{"compound": "Cu (fcc) sigma-3 (111)[11̄0] symmetric tilt grain boundary containing B", "system": "one solute atom per 0.66 nm²", "method": "r²SCAN", "remark": "this method missed its lab check", "segregation energy from an interstitial site in bulk Cu (negative if bound) (most stable site) [eV]": 0.01}